DFT-r2SCAN run on Cu2Ga3Nb2 (Cmcm, No. 63) finished: volume per atom = 15 Å³ per atom